Computed values

Sn2 Y1 Zn1 [P4/nmm], +1% biaxial strain parallel to (001)
functional: r²SCAN+SOC
N(E) within ~0.2 eV of EF: 0.371 states/eV per atom
total energy per atom referenced to zero strain: 1.735 meV atom⁻¹
average in-plane stress (tensile positive): 1.219 GPa

Mo5 V1 W2 [I4/mmm]
functional: optB88-vdW
N(E) within ~0.2 eV of EF: 0.541 states/eV per atom